First-principles data

DFT-PBE predicts that neutral interstitial O (O_i) in HfGeO4 in Cmmm, #65 (relative to the pure elements, supercell of 24 atoms) has a ΔEf of 1.45 eV.